Computed values

A pair made of a Zr substitutional on Al and a Zr substitutional on Al in 2H-aluminum nitride (charge +1, spin 1/2, about Cs symmetry, nucleus: N with 2 Al at 1.85 to 1.87 Å and 2 Zr at 2.06 to 2.07 Å, 2.06 Å from the atom with the most spin) was studied in DD-PBE0 on HSE06 geometries, where its isotropic ¹⁴N hyperfine coupling a equals -1.38 MHz, its axial ¹⁴N hyperfine coupling b (A∥ = a + 2b) equals 2.56 MHz, its quadrupole coupling eQVzz/h of ¹⁴N equals 0.87 MHz and its net spin on the atom (in its Voronoi cell) equals 0.067 electrons.